Computed values

Calculations on rhombohedral CrFeIr4Ge2 (R-3m, no. 166) with PW91 yield a calculated electronic band gap of 0.00 eV.

Calculations on tetragonal Pb2ZnSSe2 (I-4m2, no. 119) (at the lattice parameters of Cd2ZnSSe2) with DFT (PBE) (remark: doubtful: the gap is so narrow that the bands may be inverted) yield an electron effective mass m* of 0.41 mₑ.

Calculations on tetragonal ThSbTe (P4/nmm, no. 129) (under biaxial strain of +1% in the (001) plane) with r2SCAN meta-GGA yield a cell volume per atom of 30.6 Å³/atom.

With r2SCAN meta-GGA, we obtain for YAP (YAlO3) a static relative permittivity of 16.8. In the lab, it shows a static permittivity of 16 (300 K, at 10 GHz).